1. Ti2O(PO4)2 in P-1, at 300 K: DFT-r2SCAN median lifetime of phonons carrying heat along the worst-conducting direction 3.3 ps
2. trigonal RbCrS2O8 in P-3, No. 147, T/K = 600: r2SCAN+U median lifetime of phonons carrying heat along the worst-conducting direction 1.0 ps